Computed values

According to r²SCAN+rVV10, the etch step (*AsH)(*Cl)InCl2 → the surface without it + InCl3(g) (InCl3 leaving; once the site has reacted with 3 HCl) on pristine InAs(110) surface (1.57 nm² slab cell) (remark: it's only for a move to another site; the saddle may be that of another motion) has an interatomic In-As distance in the activated complex (bond cleaved by the reaction) of 2.86 Å, an interatomic Cl-In distance in the activated complex (bond cleaved by the reaction) of 3.58 Å and a lower-bound estimate of the imaginary harmonic frequency at the transition state of 49 cm⁻¹.